Simulation summary

## RuAl8 [I4/mmm], (100) surface, 12.6 Å film
HSE06 results
DOS within ~0.2 eV of E_F: 0.319 states/eV per atom

## Cu2GaAlTe4 [I-42m], Pb substituting for Cu, 1 in 8
LDA results
remark: doubtful: it includes the strain energy of another functional's geometry
substitution energy: 1.4 eV

## Sc4NbCo5 [P4/mmm], (110) surface, 8.7 Å film
r2SCAN+rVV10 results
DOS within ~0.2 eV of E_F: 0.625 states/eV per atom
spin polarization around the Fermi energy: -6.54 %
maximum local spin moment: 1.425 μB

## trigonal Y3Bi2S [P-3m1], (10-10) slab, 14.6 Å film
vdW-DF2 results
WF: 3.2 eV

## K2Ti2O5 [C2/m], P substituting for O (next to 1 Ti), 1 in 20
r2SCAN+D3(BJ) results
net spin magnetic moment per cell: 1 μB
maximum local spin moment: 0.452 μB

## cubic YMn3Al4O12 [Im-3], Zn substitutional on Mn (Zn_Mn), 1 in 6
HSE06 results
remark: not the ground state; doubtful: the cells may be in different spin or electronic states, so their differences needn't come from the stated change
theoretical maximum bandgap in the neighbourhood of the Fermi energy: 2.993 eV
theoretical occupied-unoccupied gap: 1.140 eV
net spin magnetic moment per cell: 21 μB

## Mn2CoO6, sheet
HSE03 results
remark: not the ground state
maximum local spin moment: 3.010 μB

## cubic BaB6 [Pm-3m], (110) slab, 12.0 Å film
r²SCAN results
surface energy σ: 2.8 J m⁻²

## Sc8InS4 [I4/m]
PBEsol results
remark: without LO-TO splitting
highest phonon wavenumber at q = 0 (without LO–TO splitting): 410 cm-1

## triclinic SrSi7P10 [P1], Se substitutional on P (Se_P) (site 3 of 10), 1 in 20
r2SCAN+D3(BJ)-ATM results
remark: doubtful: it includes the strain energy of another functional's geometry
substitution energy: 0.7 eV

## AuAg8 [I4/mmm], (100) surface, 8.6 Å film
HSE06 results
DOS within ~0.2 eV of E_F: 0.275 states/eV per atom

## tetragonal AgBi2SbTe4 [I4/mmm]
PBEsol results
atomic volume: 30 Å³ per atom

## monoclinic Tl2PdHgCl6 [C2/m], Pb substitutional on Tl (Pb_Tl), 1 in 6
HSE06 results
remark: doubtful: it includes the strain energy of another functional's geometry
substitution energy: 0.5 eV

## monoclinic RbKLiAs [P21/m]
HSEsol results
electron band mass: 0.18 mₑ

## tetragonal LuNbSi [P4/nmm]
HSE06 results
DOS within ~0.4 eV of E_F: 0.628 states/eV per atom

## hexagonal Ti6FeIn2 [P-62m], neutral native Ti interstitial (Ti_i), 27-atom cell, from the pure elements
SevenNet-0 (machine-learned potential) results
formation energy: 1.4 eV

## BaBi2F12 [P-1], neutral F vacancy (site 5 of 6), 30-atom cell
SCAN+rVV10 results
net spin magnetic moment per cell: 1 μB
maximum local spin moment: 0.224 μB

## monoclinic Sn7Ge2Si7 [P2], Ga substitutional on Sn (Ga_Sn) (site 4 of 5), 1 in 14
HSE06 results
substitution energy: 0.2 eV

## monoclinic KRuPb2O6 [P21/c]
HSE06 results
remark: doubtful: it includes the strain energy of another functional's geometry
formation enthalpy: -1.0 eV/atom

## hexagonal Mo2STe3 [P-6m2], W substitutional on Mo (W_Mo) (site 1 of 3), 1 in 12
r²SCAN results
remark: doubtful: it includes the strain energy of another functional's geometry
substitution energy: 0.2 eV

## trigonal FeCo7Pd4 [P3m1]
PET-OMat-S (machine-learned potential) results
isotropic shear modulus μ (Hill approximation): 63.81 GPa
Hill-averaged Young's modulus: 170.7 GPa
C11: 275.8 GPa
C12: 140.4 GPa
C13: 110.5 GPa
C33: 300.9 GPa

## triclinic Ga2PAs [P1], neutral As vacancy (V_As) (site 1 of 4), 32-atom cell
r²SCAN results
average outward displacement of the defect's nearest neighbors: -0.183 angstrom
max. displacement of host atoms: 0.391 angstrom

## tetragonal AuSn5Sb4 [I4/mmm]
PET-OMAD-S (machine-learned potential) results
C11: 85.21 GPa
C12: 59.56 GPa
C13: 24.55 GPa
C33: 132.4 GPa
C44: -4.06 GPa

## CaPt3PdB [P6/mmm]
WC results
remark: doubtful: it includes the strain energy of another functional's geometry
formation enthalpy: -0.7 eV/atom

## hexagonal V4AuSiC2 [P-6m2], (11-20) slab, 4.4 Å film
r2SCAN+SOC results
remark: doubtful: it includes the strain energy of another functional's geometry
surface energy σ: 2.5 J m⁻²

## rhombohedral CuHfNS [R-3m], (11-20) slab, 5.4 Å film
PBEsol results
E_vac − E_CBM: 4.3 eV

## hexagonal Bi3Se3O [P63/m], neutral Bi vacancy (V_Bi), 28-atom cell
HSEsol results
remark: doubtful
DOS within ~0.4 eV of E_F: 0.154 states/eV per atom

## tetragonal SrRhSn [P4/nmm]
PET-OMAD-S (machine-learned potential) results
softest optical mode frequency at q = 0 (negative if unstable): 76.58 cm-1

## trigonal Ga3NPSb [P3m1], (11-20) slab, 7.5 Å film
v2-sregTM results
theoretical minimum direct band gap: 0.560 eV

## monoclinic Hf3TiS3Se5 [Pm], isolated sheet, 1 layer
HSE06+D3(BJ) results
VBM depth below vacuum: 6.1 eV

## orthorhombic NbNiSi [Pnma]
TM results
remark: doubtful: it includes the strain energy of another functional's geometry
formation enthalpy: -0.8 eV/atom

## CaCo3B2 [P6/mmm]
HSE06 results
DOS within ~0.4 eV of E_F: 0.161 states/eV per atom